rev-vdW-DF2 run on N2 adsorbed on NH-precovered Ir(111) with 7.8 NH per nm², 1.03 nm² cell (remark: the layer rearranges into a higher form than its reference, and a lower one may exist) finished: shortest bond from adsorbate N to surface Ir = 1.89 Å, N-N bond length within the adsorbate = 1.13 Å